Compound; Symmetry; System; Method; Result
Cu3Al2; No. 12; (001) face, 10.3 Å film; DFT-LDA; DOS near E_F (about ±0.2 eV) 0.317 states/eV per atom
Cd3ZnS4; P-42m; neutral S vacancy, under -0.5% of biaxial strain in the (001) plane, 32-atom cell, from the pure elements; DFT (PBEsol); formation enthalpy 2.53 eV